Calculated properties

1. Au3NbSe2STe (Cm): WC CBM effective mass 0.23 m_e
2. tetragonal YScIn₂N₄ (P4mm, #99), ε_biax = +2% in the (001) plane, all other strains zero: SevenNet-l3i5+D3(BJ) (machine-learned potential) total energy per atom referenced to zero strain 12.14 meV/atom, half-trace of the in-plane stress tensor (compression negative) 7.100 GPa